| compound | space group | functional | result |
|---|---|---|---|
| SrYRu2Si2 | P4mm | r2SCAN | Vzz at the Sr nucleus -5.02 ×10²¹ V/m²; Sr-site field-gradient asymmetry parameter 0.00; magnitude of the Sr quadrupole coupling constant 37.0 MHz; highest Sr NQR frequency 6.17 MHz; Vzz at the Y nucleus 0.32 ×10²¹ V/m²; Y-site field-gradient asymmetry parameter 0.00 |
| NaLiCdBr4 | Imma | r²SCAN+rVV10 | Vzz at the Na nucleus 0.21 ×10²¹ V/m²; Na-site field-gradient asymmetry parameter 0.91; magnitude of the Na quadrupole coupling constant 0.521 MHz; highest Na NQR frequency 0.294 MHz; Vzz at the Li nucleus 0.022 ×10²¹ V/m²; Li-site field-gradient asymmetry parameter 0.79 |
| SrPbIn2I6 | R3 | r²SCAN+rVV10 | Vzz at the Sr nucleus 1.02 ×10²¹ V/m²; Sr-site field-gradient asymmetry parameter 0.00; magnitude of the Sr quadrupole coupling constant 7.49 MHz; highest Sr NQR frequency 1.25 MHz; Vzz at the Pb nucleus 1.46 ×10²¹ V/m²; Pb-site field-gradient asymmetry parameter 0.00 |
| Ag2AsPS4 | P1 | r²SCAN+rVV10 | Vzz at the As nucleus -19.2 ×10²¹ V/m²; As-site field-gradient asymmetry parameter 0.27; magnitude of the As quadrupole coupling constant 145 MHz; highest As NQR frequency 73.2 MHz; Vzz at the P nucleus -10.9 ×10²¹ V/m²; P-site field-gradient asymmetry parameter 0.21 |
| Na3Tm2BiS6 | C2/m | r2SCAN | Vzz at the Bi nucleus -3.99 ×10²¹ V/m²; Bi-site field-gradient asymmetry parameter 0.25; magnitude of the Bi quadrupole coupling constant 40.7 MHz; highest Bi NQR frequency 6.74 MHz |
| WNi5Ir6 | Immm | r2SCAN | Vzz at the W nucleus -5.73 ×10²¹ V/m²; W-site field-gradient asymmetry parameter 0.38 |
| C2H12B2N2 | P2_1/c | r²SCAN+rVV10 | Vzz at the N nucleus -3.59 ×10²¹ V/m²; N-site field-gradient asymmetry parameter 0.36; magnitude of the N quadrupole coupling constant 1.78 MHz; highest N NQR frequency 1.49 MHz |
| Ti6IrAl | Amm2 | r2SCAN | Vzz at the Al nucleus -0.83 ×10²¹ V/m²; Al-site field-gradient asymmetry parameter 0.63; magnitude of the Al quadrupole coupling constant 2.93 MHz; highest Al NQR frequency 0.825 MHz |
| Nb2Rh2In | P4/mbm | r2SCAN | Vzz at the In nucleus 4.17 ×10²¹ V/m²; In-site field-gradient asymmetry parameter 0.00; magnitude of the In quadrupole coupling constant 77.8 MHz; highest In NQR frequency 13.0 MHz |
| double perovskite Pb2MgTeO6 | R-3 | r2SCAN | Vzz at the Te nucleus 0.137 ×10²¹ V/m²; Te-site field-gradient asymmetry parameter 0.00; Vzz at the O nucleus 9.91 ×10²¹ V/m²; O-site field-gradient asymmetry parameter 0.01; magnitude of the O quadrupole coupling constant 6.13 MHz; highest O NQR frequency 1.84 MHz |
| PuRu2SiC | Cmcm | r2SCAN | Vzz at the C nucleus -2.66 ×10²¹ V/m²; C-site field-gradient asymmetry parameter 0.23 |
| La2RhCuAs2O2 | P-4m2 | r2SCAN | Vzz at the La nucleus 7.79 ×10²¹ V/m²; La-site field-gradient asymmetry parameter 0.08; magnitude of the La quadrupole coupling constant 38.8 MHz; highest La NQR frequency 8.31 MHz; Vzz at the Rh nucleus 4.64 ×10²¹ V/m²; Rh-site field-gradient asymmetry parameter 0.00 |
| Sr2Ag3ZnAl4 | P-4m2 | r2SCAN | Vzz at the Sr nucleus 1.93 ×10²¹ V/m²; Sr-site field-gradient asymmetry parameter 0.19; magnitude of the Sr quadrupole coupling constant 14.2 MHz; highest Sr NQR frequency 2.36 MHz; Vzz at the Zn nucleus -1.22 ×10²¹ V/m²; Zn-site field-gradient asymmetry parameter 0.00 |
| Sc6Ru5Al7 | P6_3/mcm | r2SCAN | Vzz at the Sc nucleus 1.67 ×10²¹ V/m²; Sc-site field-gradient asymmetry parameter 0.15; magnitude of the Sc quadrupole coupling constant 8.87 MHz; highest Sc NQR frequency 1.90 MHz |
| TlCaBiI6 | P312 | r²SCAN+rVV10 | Vzz at the Bi nucleus -0.55 ×10²¹ V/m²; Bi-site field-gradient asymmetry parameter 0.00; magnitude of the Bi quadrupole coupling constant 5.65 MHz; highest Bi NQR frequency 0.942 MHz; Vzz at the I nucleus 34.0 ×10²¹ V/m²; I-site field-gradient asymmetry parameter 0.60 |
| Mg5ZrPd6 | Immm | r2SCAN | Vzz at the Zr nucleus -1.95 ×10²¹ V/m²; Zr-site field-gradient asymmetry parameter 0.32; magnitude of the Zr quadrupole coupling constant 8.29 MHz; highest Zr NQR frequency 2.44 MHz |
| Fr3KCd2F9 | P-3m1 | r2SCAN | Vzz at the K nucleus -1.23 ×10²¹ V/m²; K-site field-gradient asymmetry parameter 0.00; magnitude of the K quadrupole coupling constant 1.79 MHz; highest K NQR frequency 0.897 MHz; Vzz at the Cd nucleus 1.36 ×10²¹ V/m²; Cd-site field-gradient asymmetry parameter 0.00 |
| C14H17ClN2 | P-1 | r²SCAN+rVV10 | Vzz at the Cl nucleus 3.13 ×10²¹ V/m²; Cl-site field-gradient asymmetry parameter 0.68; magnitude of the Cl quadrupole coupling constant 6.19 MHz; highest Cl NQR frequency 3.33 MHz |
| ordered MgHf0.5Ti0.5 | R3m | r2SCAN | Vzz at the Hf nucleus 15.9 ×10²¹ V/m²; Hf-site field-gradient asymmetry parameter 0.00; magnitude of the Hf quadrupole coupling constant 1298 MHz; highest Hf NQR frequency 278 MHz; Vzz at the Ti nucleus 3.48 ×10²¹ V/m²; Ti-site field-gradient asymmetry parameter 0.00 |
| Fe2CuGe2 | Pmma | r2SCAN | Vzz at the Cu nucleus 4.32 ×10²¹ V/m²; Cu-site field-gradient asymmetry parameter 0.02; magnitude of the Cu quadrupole coupling constant 23.0 MHz; highest Cu NQR frequency 11.5 MHz |
| LaPu2O6 | Cm | r²SCAN+U | Vzz at the La nucleus -3.99 ×10²¹ V/m²; La-site field-gradient asymmetry parameter 0.07; magnitude of the La quadrupole coupling constant 19.9 MHz; highest La NQR frequency 4.25 MHz |
| Sr2Pt3AgGa4 | P-4m2 | r2SCAN | Vzz at the Sr nucleus 1.88 ×10²¹ V/m²; Sr-site field-gradient asymmetry parameter 0.70; magnitude of the Sr quadrupole coupling constant 13.9 MHz; highest Sr NQR frequency 2.22 MHz; Vzz at the Ag nucleus 9.71 ×10²¹ V/m²; Ag-site field-gradient asymmetry parameter 0.00 |
| K2NpI2Cl4 | I4/mmm | r²SCAN+U | Vzz at the K nucleus 0.67 ×10²¹ V/m²; K-site field-gradient asymmetry parameter 0.00; magnitude of the K quadrupole coupling constant 0.971 MHz; highest K NQR frequency 0.485 MHz; Vzz at the I nucleus 10.1 ×10²¹ V/m²; I-site field-gradient asymmetry parameter 0.00 |
| C12H16CdN2O8 | C2/m | r²SCAN+rVV10 | Vzz at the N nucleus -7.21 ×10²¹ V/m²; N-site field-gradient asymmetry parameter 0.19; magnitude of the N quadrupole coupling constant 3.56 MHz; highest N NQR frequency 2.84 MHz; Vzz at the Cd nucleus -7.16 ×10²¹ V/m²; Cd-site field-gradient asymmetry parameter 0.32 |